Calculated properties

HSE06+D3(BJ)-ATM run on tetragonal AGS(110) surface, film 6.1 angstroms in thickness finished: calculated smallest direct gap = 2.953 eV; vs lab value: bulk AgGaS2 (chalcopyrite, I-42d): band gap = 2.55 eV
DFT-PBE run on GaAl3 [C2/m], Zn substituting for Ga, 1 in 9 finished: substitution energy = 0.01 eV
DFT (LDA) run on InGa3Se4 [Cm, no. 8], nanosheet, 2-layer finished: hole mass (harmonic mean over directions) = 2.319 m_e
DFT (LDA) run on NbSe2Br2 [P-1], sheet, 1 layer finished: calculated band gap = 1.00 eV
PET-OMAD-S+D3(BJ) (machine-learned potential) run on Sb4Te5Se [Pm] finished: bulk modulus = 48 GPa
HSE06@PBE run on magnesium indium sulfide [I4_1/amd, no. 141] finished: calculated widest gap near the Fermi level = 2.699 eV, calculated gap between filled and empty levels = 2.699 eV
HSE06@PBE run on tetragonal CsAuBr3(100) surface, film 15.9 angstroms in thickness finished: electron affinity = 5.04 eV
DFT-PBE run on BeMgO2(11-20) surface [P3m1, no. 156], film 4.5 angstroms in thickness finished: surface energy = 0.80 J/m²